{"compound": "aqueous cleavage of the Si-O bond of C6H18O3Si3 (SMILES C[Si]1(C)O[Si](C)(C)[O:2][Si:1](C)(C)O1, between its mapped atoms) by OH⁻", "system": "1 M etchant, 3 more waters treated explicitly, associative channel", "method": "ωB97M-V/SMD//B3LYP-D4", "remark": "this method missed its lab check", "Gibbs energy of the reactant complex relative to the separated reactants (25 °C) [kJ/mol]": 39.9, "Gibbs energy of the first transition state relative to the separated reactants (Si-O forms, 25 °C) [kJ/mol]": 64.8, "Gibbs energy of the intermediate relative to the separated reactants (adduct, 25 °C) [kJ/mol]": 53.2, "Gibbs energy of the second transition state relative to the separated reactants (Si-O breaks, 25 °C) [kJ/mol]": 62.4, "Gibbs energy of the product complex relative to the separated reactants (25 °C) [kJ/mol]": 1.0}
{"compound": "Si(NHSiH3)F2-NHSiH3 + H3O⁺ acid hydrolysis reaction in water (Si–N cleavage, silicon nitride cluster model)", "system": "1 M etchant, 3 more waters treated explicitly, associative channel", "method": "PBE0-D3(BJ)/SMD//B3LYP-D4", "remark": "this method missed its lab check", "Gibbs energy of the reactant complex relative to the separated reactants (25 °C) [kJ/mol]": 34.0, "Gibbs energy of the first transition state relative to the separated reactants (Si-O forms, 25 °C) [kJ/mol]": 58.6, "Gibbs energy of the first intermediate relative to the separated reactants (adduct, 25 °C) [kJ/mol]": 25.2, "Gibbs energy of the second intermediate relative to the separated reactants (adduct, 25 °C) [kJ/mol]": 26.1, "Gibbs energy of the third transition state relative to the separated reactants (Si-N breaks, 25 °C) [kJ/mol]": 33.5, "Gibbs energy of the product complex relative to the separated reactants (25 °C) [kJ/mol]": -37.9}
{"compound": "the aqueous cleavage of the Si-O bond of Si(CH3)2(OH)-OSi(OH)3 (a cluster model of a low-k organosilicate) by HF2⁻", "system": "3 further explicit waters, etchant at 1 mol/L, direct path with no adduct", "method": "LC-ωPBE-D3(BJ)/SMD//B3LYP-D4", "remark": "this method missed its lab check", "Gibbs energy of the reactant complex relative to the separated reactants (25 °C) [kJ/mol]": 5.5, "Gibbs energy of the transition state relative to the separated reactants (Si-F forms, Si-O breaks and H transfer, 25 °C) [kJ/mol]": 89.0, "Gibbs energy of the product complex relative to the separated reactants (25 °C) [kJ/mol]": 16.0}
{"compound": "the aqueous cleavage of the Si-O bond of SiF3-OSi(OH)F2 (a cluster model of SiO2) by HF2⁻", "system": "3 further explicit waters, etchant at 1 mol/L, associative path", "method": "r²SCAN-D4/SMD//B3LYP-D4", "remark": "this method missed its lab check", "Gibbs energy of the reactant complex relative to the separated reactants (25 °C) [kJ/mol]": -0.1, "Gibbs energy of the first transition state relative to the separated reactants (Si-F forms and 2 H transfers, 25 °C) [kJ/mol]": -2.2, "Gibbs energy of the first intermediate relative to the separated reactants (adduct, 25 °C) [kJ/mol]": -46.6, "Gibbs energy of the second transition state relative to the separated reactants (Si-F forms and H transfer, 25 °C) [kJ/mol]": -26.8, "Gibbs energy of the second intermediate relative to the separated reactants (adduct, 25 °C) [kJ/mol]": -54.5, "Gibbs energy of the third transition state relative to the separated reactants (Si-O breaks and H transfer, 25 °C) [kJ/mol]": -51.6}